Calculated properties

With r2SCAN+rVV10, we obtain for Pb2SnS2Se(11-20) surface in P-3m1 (8.4 Å film) a conduction band minimum below the vacuum level of 3.37 eV. Calculations on LaPbSbO6(11-20) surface in P312 (8.2 Å film) with HSE06 yield a conduction band minimum below the vacuum level of 4.67 eV. Calculations on Cs2AgVS4(010) surface in Fddd (7.0 Å film) with HSE06 yield a conduction band minimum below the vacuum level of 2.51 eV. Calculations on a sheet of AuAlClBr3 with LDA (remark: doubtful) yield a conduction band minimum below the vacuum level of 3.85 eV. With WC, we obtain for Ca2CdAsSb(100) surface in Cmc2_1 (4.4 Å film) a conduction band minimum below the vacuum level of 2.86 eV. With LDA, we obtain for the (100) face of ScTaO4 (scandium tantalate) in Pmn2_1 (7.8 Å film) a conduction band minimum below the vacuum level of 3.23 eV. Calculations on the (101) face of CdTe (cadmium telluride) in P4_2/mnm (11.9 Å film) with MGGAC yield a conduction band minimum below the vacuum level of 3.56 eV. Experimentally, CdTe (F-43m) has an electron affinity of 4.28 eV (p-type). With SCAN+rVV10, we obtain for wolframite-type gallium tantalate(001) surface (7.4 Å film) a conduction band minimum below the vacuum level of 3.73 eV.